Y2Ni4AuGe3 [P-4m2]; r2SCAN meta-GGA; position of the reflectivity dip 400 nm; R at the reflectance dip 36 %
HfPd5Ag2 [I4/mmm]; r2SCAN meta-GGA; position of the reflectivity dip 690 nm; R at the reflectance dip 56 %